tetragonal Cl4Cs2I2Sn (space group I4/mmm, tetragonal) was studied in PBEsol, where its formation energy equals -1.44 eV/atom.
Within OFR2, tetragonal F6NbV (space group I4/mmm, tetragonal) (remark: doubtful: it includes the strain energy of another functional's geometry) is found to have a formation energy of -2.85 eV/atom.